Computed values

amorphous Si3N4 functionalized with NH2 (4.3/nm²) and NH (4.3/nm²), etch step (*N)2(*NH)Si(NH2) + HF(g) → (*N)2(*NH)SiF + NH3(g) (HF replacing NH2), initial d(Si-N) = 1.71, 1.71, 1.81, 1.85 Å at the reacting Si, 1.71 Å bond broken, cell area 1.16 nm² by HSE06-D3(BJ)//r2SCAN+rVV10 (remark: one patch of a glass that a learned potential made; one site of one small amorphous model; the surface is metastable, as it has a lower form) => calculated gap of the thin slab with its surface states (before the step) 4.34 eV, highest occupied level of the slab (before the step, relative to vacuum) -5.17 eV, lowest unoccupied level of the slab (before the step, relative to vacuum) -0.83 eV
H/Si(111) at a coverage of one H on every top-layer Si atom, etch step (*Si)SiHF2 + H2O(g) → *SiH + SiHF2(OH)(g) (H2O breaking the last Si-Si back bond), supercell cross-section 1.15 nm² by HSE06-D3(BJ)//r2SCAN+rVV10 (remark: its k-points omit Γ, so the gap may be too wide) => calculated gap of the thin slab with its surface states (before the step) 1.85 eV, highest occupied level of the slab (before the step, relative to vacuum) -5.56 eV, lowest unoccupied level of the slab (before the step, relative to vacuum) -3.71 eV, calculated gap of the thin slab with its surface states (at the transition state) 1.85 eV, calculated gap of the thin slab with its surface states (after the step, with any gaseous product gone) 1.85 eV, highest occupied level of the slab (after the step, with any gaseous product gone, relative to vacuum) -5.29 eV
(2×1)-reconstructed Ge(100) surface with each dimer atom capped by a single H, etch step (*Ge)2GeF2 + H2O(g) → (*Ge)GeF2(OH) + *GeH (H2O breaking the Ge-Ge back bond; once the site has reacted with 1 HF), supercell cross-section 1.28 nm² by HSE06-D3(BJ)//r2SCAN+rVV10 (remark: its k-points omit Γ, so the gap may be too wide) => calculated gap of the thin slab with its surface states (before the step) 1.83 eV, highest occupied level of the slab (before the step, relative to vacuum) -5.45 eV, lowest unoccupied level of the slab (before the step, relative to vacuum) -3.62 eV, calculated gap of the thin slab with its surface states (at the transition state) 1.70 eV, calculated gap of the thin slab with its surface states (with the products adsorbed) 1.86 eV
clean AlN(10-10) surface, etch step HF(g) → F (on 1 Al) + H (on 1 N) (HF splitting its H-F bond, starting over Al and N), supercell cross-section 0.93 nm² by HSE06-D3(BJ)//r2SCAN+rVV10 => calculated gap of the thin slab with its surface states (before the step) 3.89 eV, highest occupied level of the slab (before the step, relative to vacuum) -6.34 eV, lowest unoccupied level of the slab (before the step, relative to vacuum) -2.45 eV, calculated gap of the thin slab with its surface states (with the products adsorbed) 3.82 eV